Simulation summary

When Br hopping between interstitial positions in zirconium nitride (space group Fm3̄m) (in its equilibrium configuration Br kicks out a host N and occupies its site, at the rate-limiting transition state for 3D diffusion, Br coordinated by 4 N and 4 Zr, host N displaced off-lattice) is calculated with r2SCAN, the shortest bromine-nitrogen distance is 2.30 angstrom, the shortest bromine-zirconium distance is 2.36 angstrom, the distance from Br to the nearest ideal N lattice site (vacant) is 1.45 angstrom and the site-to-site distance d for the Br jump is 1.63 angstrom.